According to r²SCAN+rVV10, the etch step CF4(g) → CF3 (on 3 Mo) + F (on 3 Mo) (CF4 breaking its C-F bond) on (110)-oriented molybdenum with a clean surface (A = 1.12 nm² per surface cell) has a fluorine-carbon distance in the transition-state geometry, for the bond that breaks of 1.85 Å and a lower limit of the imaginary vibrational frequency at the transition state of 508 cm-1.